Computed values

| Compound | Symmetry | Functional | Remark | Enthalpy of mixing ΔH<sub>mix</sub> from the Pmmm end members Mg<sub>3</sub>ZnO<sub>4</sub> and Cu<sub>3</sub>ZnO<sub>4</sub> [meV atom⁻¹] |
|---|---|---|---|---|
| MgCu<sub>2</sub>ZnO<sub>4</sub> | Pmmm | LDA | doubtful: the cell and its end members may not have kept one structure | -27.23 |
| Mg<sub>2</sub>CuZnO<sub>4</sub> | Pmmm | LAK | doubtful: it includes the strain energy of another functional's geometry | 6.849 |